Computed values

Compound, Case, Theory, Remark, "E_seg (vs. film center, < 0 favorable) [eV per Nb]"
a free-standing (001) film of 6 cation layers cut from monoclinic (P21/c) HfO2, "2×1 cell, bare, doped with 1 Nb for Hf and 1 N for O per 53 Å² cell, dopants in the outermost cation layer", r2SCAN+rVV10, this method missed its lab check, -0.752